Computed values

crystal & case & functional & remark & bond-averaged Br-Si ICOHP for added Br atoms with Si coordination number 1 [eV] & mean Br-Si bond order (ICOBI) for added Br bonded to 1 Si \\
\hline
a rearranged form of bare C54-TiSi2(001), after adsorbing 15.3 Br per nm² & 1.57 nm² cell & r²SCAN+rVV10 & a lower structure may exist; a rebuilt layer, which a real surface needn't reach; from a provisional projection; r2SCAN+rVV10's magnetism here may be an artefact & -6.42 & 0.93 \\
(112̄0) face of 4H-SiC, initially bare, after adsorbing 7.5 HBr per square nanometre & simulation cell with a 1.07 nm² cross-section parallel to the surface & r²SCAN+rVV10 & from a provisional projection & -6.49 & 0.88 \\